Task: estimate the DFT-r2SCAN result for Ca3Cu4Al2 (C2/m).
Answer: absorption of a small sphere in water (400 to 700 nm) 34 μm²/μm³ and absorption of a small sphere in water (700 to 1350 nm) 5.3 μm²/μm³

Task: estimate the DFT-r2SCAN result for Mg7Ga2Al2 (C2/m).
Answer: absorption of a small sphere in water (400 to 700 nm) 6.3 μm²/μm³ and absorption of a small sphere in water (700 to 1350 nm) 1.7 μm²/μm³